Task: estimate the r2SCAN+rVV10 result for the band of the bend of CH bonded to two C and Hf (the 5th highest in wavenumber of 6 such; 2 modes per cell) at the reacting site before the step O-Hf(C5H5)(NMe2)(OH)* + H2O → O-Hf(C5H5)(OH)2* + HNMe2 (earlier: HfCp(NMe2)3 binds at O-H and loses NMe2 as HNMe2, then H2O replaces the grafted group's NMe2 with OH, releasing HNMe2) on (101) surface of α-cristobalite SiO2 with 4.9 Q³ silanols/nm² (cell covering 1.6 square nanometres) (remark: not checked against measurements).
Answer: IR intensity per cell with the field normal to the surface 0.2 km/mol